Computed values

r2SCAN+rVV10 gives Nb/α-Al2O3(0001) (single adatom, clean surface) (unreacted with the surface) (remark: this method missed its lab check) an E_bind vs. free atom (> 0 if bound) of 3.18 eV.